Computed values

Compound  Space group  Case  Method  Remark  Result
Y-substituted wurtzite AlN (8.33% cation-site substitution)  -  (0001) layer biaxially strained by +3%, one quasi-random Al₄₄Y₄N₄₈ structure, one polar domain  r2SCAN+rVV10  not checked against measurements  C11 313 GPa; C12 106 GPa; C13 109 GPa; C33 258 GPa; C44 122 GPa
wurtzite AlN with Ga on 8.33% of the cation sites  -  stress-free, one quasi-random Al44Ga4N48 cell  HSE06 on r2SCAN+rVV10 geometries  this method missed its lab check  calculated band gap (counting any defect levels) 5.38 eV
diffusion of the Al self-interstitial along the coincidence interface of CoAl(110) with Si-terminated 3C-SiC(111)  -  commensurate 8:11 interface supercell, rotated 12.4°, SiC strained 3.1%/-3.3%  GGA-PBEsol  the same calculation in r2SCAN missed its lab check; an idealized interface; metastable, as the host can rebuild around the defect; not relaxed in its magnetic state; the interface was relaxed in a higher electronic state  activation energy for migration along [1-10] 1.62 eV
Ru(0001) surface with a 1/4 ML p(2×2) oxygen adlayer in hcp hollow sites  -  C atom (in C14H17Ru; bonded to 2 H and C, and to 2 Ru of the surface) of the adsorbed product of the step Ru(EtCp)2 → C14H17Ru* + H* (Ru(EtCp)2 dissociates at a C-H bond of an ethyl's CH3), surface concentration Γ = 0.99 nm⁻²  RPBE ΔSCF on r2SCAN+rVV10 geometries  not checked against measurements; the product may have lower forms  carbon 1s core-electron binding energy plus the adsorbate-free surface's work function, relative to C bonded to H, 2 C and Ru in gas-phase bis(ethylcyclopentadienyl)ruthenium(II) (1.43, 1.43 and 2.18 Å from its heavy neighbours) -1.09 eV
Si(001)-2x1:H containing one surface Sn atom, placed at the closest like site that is not a bonded neighbour of the reaction site  -  reaction H* + H* → H2(g) (recombinative desorption) at the two atoms of one dimer (Si-H and Si-H), 2.36 nm² supercell  transition-state theory on HSE06-D3(BJ)//r2SCAN+rVV10  r2SCAN+rVV10 missed its lab check on barriers  common logarithm of the reaction rate constant over the barrier (s⁻¹) at T = 400 °C -5.9; common logarithm of the reaction rate constant over the barrier (s⁻¹) at T = 600 °C -1.5; common logarithm of the reaction rate constant over the barrier (s⁻¹) at T = 800 °C 1.3; common logarithm of the reaction rate constant over the barrier (s⁻¹) at T = 1000 °C 3.3
dissociation step *Al(CH₃)₂Cl → *Al(CH₃)Cl + *CH₃ on the (321) facet of Mo  -  -  RPBE//rev-vdW-DF2  a lower path, on which other bonds change too, may exist; it probably has a faster way to split; further bonds break past the saddle  forward activation barrier from the adsorbed reactant 0.34 eV; transition-state energy referenced to the vapor-phase reactant -1.06 eV
near-interfacial V_O defect with one H atom added, a-Al₂O₃ on a-InGaZn₄O₇  -  0.2 Å into the a-InGaZn₄O₇ from interface 2  r²SCAN  one site in one model; a lower structure may be missing; the passivant doesn't stay bonded at the defect; includes a wider rearrangement of the stack; not checked against measurements  E_reaction (passivation, H₂ reservoir) at EF = E_midgap of amorphous InGaZn₄O₇, negative for exothermic -1.70 eV
dimer-reconstructed clean (100) surface of silicon, p(2×2) with buckled dimers  -  etch step NF3(g) → F (on 1 Si) + NF2 (on 1 Si) (NF3 breaking its N-F bond), 1.18 nm² supercell  transition-state theory on r2SCAN+rVV10  not checked against measurements  lg(r/s⁻¹) per free surface site at 25 °C, starting from the gas at a pressure of 1 Torr 3.9; lg(r/s⁻¹) per free surface site at 250 °C, starting from the gas at a pressure of 1 Torr 3.0; lg(r/s⁻¹) per free surface site at 600 °C, starting from the gas at a pressure of 1 Torr 2.7; log10(k/s⁻¹) from the adsorbed state at 25 °C 10.8; log10(k/s⁻¹) from the adsorbed state at 250 °C 11.6; log10(k/s⁻¹) from the adsorbed state at 600 °C 12.0
precursor complex in the gas-phase ligand metathesis of WOF₄ with AlH(CH₃)₂ giving WH(O)F₃ and Al(CH₃)₂F  -  calculated as a singlet  r2SCAN-D4//ωB97X-D3(BJ)  not checked against measurements  enthalpy relative to the separated reactants at 298 K -109.7 kJ/mol
cristobalite-like germanium diselenide  #122  substitutional carbon impurity at the germanium site  DD-RSH-CAM  a further charge may be stable; the carriers may be the host's own  lowest value of q among the stable charge states -2 e
TiRuP  #189  r2SCAN-relaxed structure  r²SCAN  -  areal ballistic conductance for transport normal to the (0001) plane 0.749 ×10¹⁵ S/m²; areal ballistic conductance for transport normal to the (10-10) plane 0.327 ×10¹⁵ S/m²; areal ballistic conductance for transport normal to the (11-20) plane 0.326 ×10¹⁵ S/m²; areal ballistic conductance for transport normal to the (10-11) plane 0.659 ×10¹⁵ S/m²
tetragonal lead titanate  -  substitutional phosphorus impurity at the titanium site, atoms exchanged with reservoirs of the pure elements  rev-vdW-DF2 with HSE06 band edges  not checked against measurements  formation energy with the Fermi level at midgap 3.96 eV; favored charge state for the Fermi level at the gap center 1 e
N₂H₄(ads) on clean Ir(111)  -  coverage 0.98 × 10¹⁴ cm⁻², molecular state  r2SCAN+rVV10  -  surface deformation energy 0.10 eV; distortion energy of the adsorbate, E_dist,ads 0.44 eV; adsorbate-surface interaction energy E_int at the adsorbed geometry -2.40 eV; adsorption energy contribution from nonlocal vdW correlation -0.36 eV; zero-point energy change upon adsorption (ΔZPE) 0.10 eV; highest harmonic wavenumber of the adsorbate 3494 cm⁻¹
gas-phase reaction Nb(iBu)F4 → NbF4 + iBu  -  -  ωB97M(2)//PBE0-D3(BJ)  not checked against measurements  reaction enthalpy for bond cleavage at 298 K 228.5 kJ/mol
gaseous Ir(O2CH)2  -  name: bis(formato)iridium  ωB97M-V//ωB97X-D3(BJ)  a ground state's spin is unsure  Ir(5d) character of the attached electron's orbital at the anion's equilibrium geometry 93 %; O(2p) character of the attached electron's orbital at the anion's equilibrium geometry 5 %; r_rms (added-electron orbital, anion at its optimized geometry) 1.2 Å
Gd-substituted wurtzite GaN (8.33% cation-site substitution)  -  (0001) film biaxially strained by -1%, one Ga₄₄Gd₄N₄₈ SQS, P reversal in 48 f.u., lowest path found, path unconstrained  r2SCAN+rVV10  4f levels left out  VTS per cation 23.83 Å³; c/a at the transition state 1.675; calculated band gap (at the transition state) 2.22 eV
reaction 5 MoCl4(g) + 16 SiHCl3(g) → Mo5Si3(s) + 13 SiCl4(g) + 16 HCl(g)  -  -  ωB97M(2) with measured sublimation enthalpies and rev-vdW-DF2's formation energy of the solid  the same calculation in ωB97M-V missed its lab check  ΔH_rxn(298 K) -7.97 eV
the reaction Al(N(CH3)2)2I* → Al(N(CH3)2)I* + N(CH3)2* on Al-terminated Al3Ta(110)  -  -  harmonic transition-state theory on RPBE//rev-vdW-DF2  -  log₁₀ of the forward rate constant kf (s⁻¹) at 200 °C 3.8; log₁₀ of the forward rate constant kf (s⁻¹) at 300 °C 5.4; log₁₀ of the forward rate constant kf (s⁻¹) at 400 °C 6.6; log10 of the backward rate constant in site⁻¹ s⁻¹ at 300 °C and unit coverages 5.2; log10 of the reaction probability per incident gas molecule at 300 °C -1.6
amorphous indium gallium zinc oxide with an atomic ratio of In:Ga:Zn = 1:3:6  -  O atom (neighbours Zn at 1.82 Å (which has 4 O), Zn at 1.89 Å (4 O), Zn at 1.91 Å (4 O); 2.63 Å from the defect) at an O vacancy (charge +2; the missing O was bonded to 1 Ga and 2 Zn; nearest metals Zn at 1.9 Å, Ga at 2.4 Å, Zn at 2.5 Å, Ga at 2.8 Å and Zn at 3.6 Å)  LAK ΔSCF on r2SCAN geometries  not checked against measurements; a learned potential made the glass; without the cell's charged background, about 0.2 eV higher per unit of positive charge  O 1s core-level shift (CLS) from the mean O binding energy in the pristine film -0.89 eV
2H-aluminum nitride  -  substitutional germanium impurity at the nitrogen site, spin state with total moment 1 μB for defect charge 0 and 0 μB for defect charge -1  DD-r2SCAN  -  total mass-weighted distortion ΔQ (0/-1) 1.57 amu^½ Å; maximum atomic displacement between charge states 0 and -1 0.13 Å
clean Si(001) 2×1  -  reaction SnH4(g) → SnH3* + H* (dissociative adsorption; SnH3 goes to the Ge atom and H to the Si atom) at the two atoms of one dimer (bare Si and bare Ge), 2.36 nm² supercell  RPBE//r2SCAN+rVV10  r2SCAN+rVV10 missed its lab check on barriers; a barrierless path may exist  activation barrier from the adsorbed state 0.10 eV; ETS relative to separated reactants -0.13 eV; ΔE‡_rev 1.47 eV
titanium monosilicide  #62  -  PBEsol on rescaled r2SCAN geometries  -  bulk electronic density of states at EF 0.261 states/(eV atom)
amorphous SiO₂ with a methylated surface, used as a model of SiOCH, having 2.8 Si-CH₃ and 1.4 OH per square nanometer  -  reaction EtOH → OEt* + H* (by O-H scission, opening one of the surface's Si-O bonds; EtOH = ethanol), surface cell area 1.45 nm²  ωB97M-V//r2SCAN+rVV10  not checked against measurements; one patch of a glass that a learned potential made; the slab may have a lower form  ΔEr for forming the adsorbed products from the non-interacting reactants -0.86 eV
gas-phase dissociation CuH(hfac)⁺ (rearranged) → CuH + hfac⁺ (rearranged)  -  hfac: hexafluoroacetylacetonato  ωB97M-V//ωB97X-D3(BJ)  not checked against measurements  dissociation energy at 0 K 5.55 eV